Computed values

Within GGA-PBE, Sn2Cu (space group P-3m1) is found to have a mean density of states in a window of roughly ±0.2 eV centred on EF of 0.432 states/eV per atom and an average vF of 10.94 10⁵ m/s.

InTi2C MAX phase was studied in LDA, where its mean density of states in a window of roughly ±0.2 eV centred on EF equals 0.311 states/eV per atom.

Within GGA-PBE, CsCl-type PdMg (space group Pm-3m) is found to have a mean density of states in a window of roughly ±0.2 eV centred on EF of 0.428 states/eV per atom, an orientationally averaged unscreened plasma frequency of 7.626 eV and a directionally averaged resistivity–mean free path product of 7.973 10⁻¹⁶ Ω m².

AlB2-type scandium diboride was studied in r²SCAN, where its mean density of states in a window of roughly ±0.2 eV centred on EF equals 0.273 states/eV per atom and its average vF equals 6.398 10⁵ m/s.

B2 InRh was studied in LDA, where its mean density of states in a window of roughly ±0.2 eV centred on EF equals 0.560 states/eV per atom and its average vF equals 3.820 10⁵ m/s.

ω-titanium (uniaxial strain ∥ [1-100]: +0.5%) was studied in GGA-PBE, where its mean density of states in a window of roughly ±0.2 eV centred on EF equals 0.935 states/eV per atom and its average vF equals 2.274 10⁵ m/s.

hexagonal Zn5Ca (space group P6/mmm) was studied in LDA, where its mean density of states in a window of roughly ±0.2 eV centred on EF equals 0.330 states/eV per atom.

Within GGA-PBE, cubic Pt3Y (space group Pm-3m) (constrained to the ScPt3 lattice) is found to have a mean density of states in a window of roughly ±0.2 eV centred on EF of 0.627 states/eV per atom and an average vF of 4.327 10⁵ m/s.